Calculated properties

[RPBE on r2SCAN+rVV10 geometries] a shorted capacitor of polar (Pca21) ZrO2 (001) between Mo(110) electrodes, 8 cation planes thick, bcc Mo strained to fit the film, abrupt single-domain model, polarization counted from cubic fluorite, with 1/2 H added for each outermost cation at its top interface, polarized toward the top interface (remark: not checked against measurements; includes any change in the interface's reconstruction): uncorrected E_add(H) relative to the stoichiometric interface and H2 at 0 K = -0.38 eV per H added
[spin-polarized r2SCAN+rVV10 on geometries relaxed without spin] RuAl(110)/Pca2_1-Hf0.5Zr0.5O2(001)/RuAl(110) heterostructure under short-circuit boundary conditions, 8 cation monolayers, ordered alloy, CsCl-type RuAl adapted to the film's in-plane lattice, sharp single-domain model, polarization taken relative to cubic fluorite, top interface with 1/2 additional H per outermost cation, polarization pointing from the top interface toward the bottom (remark: not checked against measurements; includes any change in the interface's reconstruction): uncorrected E_add(H) relative to the stoichiometric interface and H2 at 0 K = -0.66 eV per H added